DFT results

With HISS, we obtain for a Si vacancy near the SiO2/4H-SiC interface, with SiO2 on both polar faces (in 4H-SiC, 1.3 Å from C-face SiO2/4H-SiC(000-1) interface 2, site coordinated by 4 C) (remark: one site in one model; shallow levels aren't counted; the defect moves or rebonds away from this site) a stable charge with the Fermi level at the VBM of 4H-SiC of 2 e and a stable charge with the Fermi level at the CBM of 4H-SiC of -1 e.